Simulation summary

one F atom replacing one O atom in amorphous In-Ga-Zn oxide (In:Ga:Zn atomic ratio 5:1:6), O position, pre-defect bond distances (Å): 2.03 (In), 2.05 (Zn), 2.09 (In), 2.44 (Zn) / HISS (remark: a learned potential made the glass; not checked against measurements; one site in one model) / Fermi level, counted upwards from the conduction band minimum, at which the ion takes two electrons and parts into a neutral O vacancy and a distant ion (charge +1) 0.06 eV
Cl occupying the oxygen site in a-InGaZnO4 cooled from the melt at 270 K/ps, O site with Ga–O = 1.84 Å, Zn–O = 2.05, 2.18 Å and In–O = 2.14 Å before defect formation / HISS (remark: a learned potential made the glass; not checked against measurements; one site in one model; includes a lasting rearrangement of the glass) / Fermi level, counted upwards from the conduction band minimum, at which the ion takes two electrons and parts into a neutral O vacancy and a distant ion (charge +1) -0.03 eV
Cl_O in amorphous In-Ga oxide (In:Ga = 2:1), O site originally coordinated by two Ga at 1.86 and 1.94 Å and one In at 2.26 Å / HSE06 (relaxed in HSE06) (remark: a learned potential made the glass; not checked against measurements; one site in one model; includes a lasting rearrangement of the glass) / Fermi level, counted upwards from the conduction band minimum, at which the ion takes two electrons and parts into a neutral O vacancy and a distant ion (charge +1) 1.17 eV
F_O in amorphous In-Ga oxide (In:Ga = 1:5), O site originally coordinated by three Ga atoms at 1.84, 1.90 and 1.98 Å / DFT-HSE06 (remark: a learned potential made the glass; not checked against measurements; one site in one model) / Fermi level, counted upwards from the conduction band minimum, at which the ion takes two electrons and parts into a neutral O vacancy and a distant ion (charge +1) 0.47 eV
Cl on O's site in amorphous Ga-Zn oxide (Ga:Zn = 2:1), at an O site originally bonded to Ga at 1.86 Å, Ga at 1.92 Å, Ga at 2.02 Å / HISS (remark: a learned potential made the glass; not checked against measurements; one site in one model) / Fermi level, counted upwards from the conduction band minimum, at which the ion takes two electrons and parts into a neutral O vacancy and a distant ion (charge +1) 0.45 eV
one F atom replacing one O atom in amorphous In-Ga-Zn oxide (In:Ga:Zn atomic ratio 1:3:6), mean of the values at the individual sites / DD-PBE0 (remark: a learned potential made the glass; not checked against measurements; some of the neutral vacancies are shallow in r2SCAN, and may ionise in a larger cell) / Fermi level, counted upwards from the conduction band minimum, at which the ion takes two electrons and parts into a neutral O vacancy and a distant ion (charge +1) -0.13 eV
F_O in amorphous Ga-Zn oxide (Ga:Zn = 1:5), oxygen position formerly bound to one gallium (1.87 Å) and three zinc atoms (2.02, 2.03, 2.12 Å) / DD-PBE0 (remark: a learned potential made the glass; not checked against measurements; one site in one model; includes a lasting rearrangement of the glass) / Fermi level, counted upwards from the conduction band minimum, at which the ion takes two electrons and parts into a neutral O vacancy and a distant ion (charge +1) 0.22 eV
F_O in amorphous In-Zn oxide (In:Zn = 1:5), in place of an O atom that was bonded to four Zn atoms at 1.96, 1.99, 2.01 and 2.09 Å / HISS (remark: a learned potential made the glass; not checked against measurements; one site in one model; includes a lasting rearrangement of the glass) / Fermi level, counted upwards from the conduction band minimum, at which the ion takes two electrons and parts into a neutral O vacancy and a distant ion (charge +1) 0.57 eV
F_O in amorphous In-Zn oxide (In:Zn = 1:3), in place of an O atom that was bonded to four Zn atoms at 1.92, 1.96, 1.99 and 2.02 Å / HSE06 (relaxed in HSE06) (remark: a learned potential made the glass; not checked against measurements; one site in one model; includes a lasting rearrangement of the glass) / Fermi level, counted upwards from the conduction band minimum, at which the ion takes two electrons and parts into a neutral O vacancy and a distant ion (charge +1) 0.89 eV
F_O in amorphous In-Zn oxide (In:Zn = 1:2), O site originally coordinated by two Zn at 1.95 and 2.03 Å and two In at 2.12 and 2.51 Å / DD-PBE0 (remark: a learned potential made the glass; not checked against measurements; one site in one model) / Fermi level, counted upwards from the conduction band minimum, at which the ion takes two electrons and parts into a neutral O vacancy and a distant ion (charge +1) 0.32 eV
Cl on O's site in amorphous In-Zn oxide (In:Zn = 2:1), at an O site originally bonded to In at 2.07 Å, In at 2.15 Å, In at 2.23 Å, In at 2.52 Å / HSE06 (relaxed in HSE06) (remark: a learned potential made the glass; not checked against measurements; one site in one model; includes a lasting rearrangement of the glass) / Fermi level, counted upwards from the conduction band minimum, at which the ion takes two electrons and parts into a neutral O vacancy and a distant ion (charge +1) 0.64 eV
F_O in amorphous In-Ga oxide (In:Ga = 3:1), O site originally coordinated by two Ga at 1.84 and 1.88 Å and one In at 2.18 Å / DFT-HSE06 (remark: a learned potential made the glass; not checked against measurements; one site in one model) / Fermi level, counted upwards from the conduction band minimum, at which the ion takes two electrons and parts into a neutral O vacancy and a distant ion (charge +1) 0.86 eV
one F atom replacing one O atom in amorphous In-Ga-Zn oxide (In:Ga:Zn atomic ratio 3:1:1), O site originally coordinated by three In atoms at 2.03, 2.06 and 2.09 Å / HSE06 (relaxed in HSE06) (remark: a learned potential made the glass; not checked against measurements; one site in one model) / Fermi level, counted upwards from the conduction band minimum, at which the ion takes two electrons and parts into a neutral O vacancy and a distant ion (charge +1) 0.67 eV
one F atom replacing one O atom in amorphous In-Ga-Zn oxide (In:Ga:Zn atomic ratio 3:2:1), O site originally coordinated by two Ga at 1.85 and 1.88 Å and one In at 2.20 Å / HISS (remark: a learned potential made the glass; not checked against measurements; one site in one model) / Fermi level, counted upwards from the conduction band minimum, at which the ion takes two electrons and parts into a neutral O vacancy and a distant ion (charge +1) 0.40 eV
one F atom replacing one O atom in amorphous In-Ga-Zn oxide (In:Ga:Zn atomic ratio 10:1:1), O site originally coordinated by three In atoms at 2.07, 2.10 and 2.16 Å / DFT-HSE06 (remark: a learned potential made the glass; not checked against measurements; one site in one model) / Fermi level, counted upwards from the conduction band minimum, at which the ion takes two electrons and parts into a neutral O vacancy and a distant ion (charge +1) 0.98 eV
one F atom replacing one O atom in amorphous In-Ga-Zn oxide (In:Ga:Zn atomic ratio 2:1:1), threefold O site in the pristine host, with Ga at 1.87 Å and In at 2.05 and 2.14 Å / DFT-r2SCAN (remark: a learned potential made the glass; not checked against measurements; one site in one model) / Fermi level, counted upwards from the conduction band minimum, at which the ion takes two electrons and parts into a neutral O vacancy and a distant ion (charge +1) 0.72 eV
F_O in amorphous Ga-Zn oxide (Ga:Zn = 1:1), O site originally coordinated by two Ga at 1.86 and 1.87 Å and one Zn at 1.93 Å / HSE06 (relaxed in HSE06) (remark: a learned potential made the glass; not checked against measurements; one site in one model) / Fermi level, counted upwards from the conduction band minimum, at which the ion takes two electrons and parts into a neutral O vacancy and a distant ion (charge +1) -0.27 eV
F on O's site in amorphous In-Ga-Zn oxide (In:Ga:Zn = 3:1:2), at an O site originally bonded to In at 2.08 Å, In at 2.16 Å, In at 2.20 Å, In at 2.28 Å / HISS (remark: a learned potential made the glass; not checked against measurements; one site in one model) / Fermi level, counted upwards from the conduction band minimum, at which the ion takes two electrons and parts into a neutral O vacancy and a distant ion (charge +1) 0.21 eV
one F atom replacing one O atom in amorphous In-Ga-Zn oxide (In:Ga:Zn atomic ratio 2:1:2), O site originally coordinated by two Zn at 1.93 and 1.93 Å and two In at 2.16 and 2.22 Å / DFT-HSE06 (remark: a learned potential made the glass; not checked against measurements; one site in one model) / Fermi level, counted upwards from the conduction band minimum, at which the ion takes two electrons and parts into a neutral O vacancy and a distant ion (charge +1) 1.02 eV